Computed values

At the DFT-PBEsol level, Sr2LaNbO6 (space group P4/mmm, no. 123) shows a density of 5.292 g/cm³, a mean distance to the nearest neighbour of 2.240 Å, a lattice constant a of 4.288 Å, a lattice constant c of 8.585 Å and a mean distance from the La site to its 6 nearest neighbours of 2.230 Å.

At the GFN1-xTB (tight binding) level, AlB3N4 (space group Pmm2, no. 25) (P = 1 GPa) shows a volume of 10.7 Å³ per atom.

At the GFN1-xTB (tight binding) level, ordered Ga0.25Al0.75As (space group P-4m2, no. 115) shows a lowest optical phonon at the zone centre (negative if imaginary) of 54.09 cm⁻¹.

At the MACE-MPA-0 (machine-learned potential) level, Ge2SnN4 (space group P21/m, no. 11) shows a volume of 14.1 Å³ per atom.

Experiment gives W (Im-3m) a bulk modulus of 323.2 GPa (300 K). At the DFT (LDA) level, body-centered cubic tungsten shows a bulk modulus of 340 GPa.

At the hybrid DFT (HSE06) level, CdIn2SiO6 (space group I4/m, no. 87) shows a calculated band gap of 1.46 eV.

At the DFT-PBE level, ordered Hf0.75Zr0.25N (space group I4/mmm, no. 139) shows an energy of formation of -1.74 eV per atom.

According to DFT (r2SCAN), 1T-chromium disulfide has a net moment of 0.71 μB per atom.